crystal  symmetry  system  method  remark  result
OH⁻-mediated Ti–O bond scission in the TiO2 model cluster Ti(OH)2F-OTi(OH)3 in water  -  3 further explicit waters, etchant at 1 mol/L, hydrolysis  LC-ωPBE-D3(BJ)/SMD//B3LYP-D4  this method missed its lab check; the change with temperature is unreliable; the metal has fewer neighbors than in many solids, so may react far more easily than its film; the metal may hold too few waters; ωB97M-V's barriers on metals are below measured ones; forms with a further bridge, which can be much lower, were left out  base-10 logarithm of the per-bond Eyring rate in s⁻¹ at 80 °C and an etchant concentration of 1 mol L⁻¹ 7.5
gaseous V(SiMe3)Cl3  -  name: trichloro(trimethylsilyl)vanadium  ωB97X-D3(BJ)  -  V–Si separation 2.458 Å; shortest central atom–ligand distance d(V–Cl) 2.134 Å; maximum V–Cl distance (central atom to ligand) 2.154 Å; smallest chlorine–vanadium–chlorine angle 113 deg; largest chlorine–vanadium–chlorine bond angle 123 deg; θ_min(Cl–V–Si) 91 deg
Ni(PF3)4 adsorbed on Ni/Si-terminated NiSi(111)  -  -  detailed balance with unit sticking on r2SCAN+rVV10//rev-vdW-DF2  the same calculation in rev-vdW-DF2 missed its lab check on binding energies  lg(k_des/s⁻¹) at T = 200 °C 10.9; lg(k_des/s⁻¹) at T = 300 °C 11.9; lg(k_des/s⁻¹) at T = 400 °C 12.5
initially bare ZrN(100), after replacing 7.2 N per nm² by 2 O each  -  reaction N(surface) + O2(g) → 2 O(surface) + 1/2 N2(g), 0.84 nm² cell  RPBE//r2SCAN+rVV10  not checked against measurements; a rebuilt layer, which a real surface needn't reach  mean ΔE_rxn from zero up to this coverage -6.42 eV
Cl/Si(100)-(2×1) with Cl-Si-Si-Cl dimers  -  etch step (*Si)2(*SiCl)SiCl + CF3(g) → (*Si)(*SiCl)SiCl(CF3) + *Si• (CF3• breaking the Si-Si back bond), 1.18 nm² cell  rev-vdW-DF2//r2SCAN+rVV10  not checked against measurements  energy change on adsorption of the intact reactant (negative if bound) -0.12 eV; relative energy of the product (separated reactants = 0) -0.22 eV
dissociation of adsorbed N2H4 into 2 adsorbed NH2 on Rh(211) at a Cp precoverage of 1.7 nm⁻²  -  1.78 nm² cell  rev-vdW-DF2  this method missed its lab check on clean surfaces' barriers; the search may have missed a lower arrangement of the layer; any barrier to entering the layer is left out  transition-state energy referenced to the vapor-phase reactant -1.13 eV
adsorbed PH3 on bare Re(0001)  -  coverage 0.95 per nm², intact  r2SCAN+rVV10  this method missed its lab check; at best metastable, as a reacted form is lower in r2SCAN+rVV10  electronic adsorption energy ΔE_ads, exothermic negative -1.69 eV
gaseous GeCl3(NEt2)  -  name: trichloro(diethylamino)germane  G0W0@ωB97X-D3(BJ)//ωB97X-D3(BJ)  -  binding energy of the occupied level numbered 13 from the HOMO, degenerate sets counted once 16.5 eV; binding energy of the occupied level numbered 14 from the HOMO, degenerate sets counted once 16.6 eV; binding energy of the occupied level numbered 15 from the HOMO, degenerate sets counted once 18.1 eV; binding energy of the occupied level numbered 16 from the HOMO, degenerate sets counted once 19.6 eV
InP (indium phosphide)  -  N_P-O_P complex, charge 0, spin 1/2, about Cs symmetry, nucleus: In with 4 P at 2.56 Å, 4.25 Å from the atom with the most spin, mean of 2 alike  r2SCAN on HSE06 geometries  the isotropic part lacks core polarization; in a test radical the isotropic part was over 25% off the all-electron value  isotropic part of the ¹¹⁵In hyperfine interaction 106 MHz; anisotropic ¹¹⁵In hyperfine interaction constant b (A∥ = a + 2b) 5.65 MHz
N vacancy near the SiO2/polar-GaN interfaces  -  1.3 Å into the GaN from interface 1, the Ga face, (0001), of GaN against SiO2  hybrid DFT (HSE06)  one site in one model; the defect moves or rebonds away from this site; includes a wider rearrangement of the stack; an unsure charge correction; this method missed its lab check  +3/+1 CTL relative to the GaN VBM 2.10 eV
4H-SiC  P63mc  C on Si's site next to Ti on Si's site, 4H polytype, charge -1, spin 1/2, on the quasi-cubic site of Si and the quasi-cubic site of Si, about C1 symmetry, nucleus: Si with 4 C at 1.83 to 1.90 Å, 3.15 Å from the atom with the most spin  r2SCAN on HSE06 geometries  -  Voronoi spin population of the atom 0.011 electrons
bare wurtzite ZnO(10-10)  -  ordered monolayer of the thiol C11H22S (R-SH → RS* + H*, R = undec-10-enyl, H* on a surface anion), 4.47 molecules per nm², 3 per cell  BEEF-vdW on rev-vdW-DF2 geometries  not checked against measurements  energy change per molecule on reaction of the gas with the uncoated surface (negative if energy is released) -2.21 eV
amorphous In-Ga oxide (In:Ga = 1:5)  -  O atom (bonded to 3 Ga at 1.84 to 1.91 Å), defect-free, quenched sample 5  r2SCAN with semicore states  such values missed their lab check; a learned potential made the glass  C_Q (e²qQ/h) of ¹⁷O 3.61 MHz
reconstructed clean monoclinic HfO2(001) after O → 2 F replacement at a density of 5.7 per nm²  -  recoil ejection of HfF from the surface, kick along the outward normal to the group HfF as a whole, which has 3 Hf-O and 3 Hf-F bonds to the surface and whose Hf lies 1.69 Å below the highest atom, 1.06 nm² cell at 0 K, one trajectory after a recoil of 12.41 eV  r2SCAN molecular dynamics  may be off, as the trajectory didn't conserve energy well  θ of ejected HfF4 (from the normal, on clearing the surface) 43 deg; lateral KE of the ejected HfF4 as it comes clear 0.60 eV; internal kinetic energy of HfF4 at the moment of escape 1.01 eV; slab kinetic energy at the moment of HfF4 escape 2.01 eV; maximum slab-atom displacement d_max as the HfF4 clears the surface 1.68 Å
[MnBr(H2O)5]⁺ cation in water  -  octahedral, sextet  ωB97M-V/SMD//B3LYP-D4 with 12 explicit outer waters  -  Σq_IAO(outer H2O) 0.37 e
amorphous indium zinc oxide with an atomic In:Zn ratio of 2:1  -  In atom (bonded to 5 O at 2.06 to 2.24 Å) (the lower in coupling of 2 such), defect-free, quenched sample 8  r2SCAN with semicore states  such values missed their lab check, which had only other elements; a learned potential made the glass  nuclear quadrupole interaction constant C_Q(¹¹⁵In) -176 MHz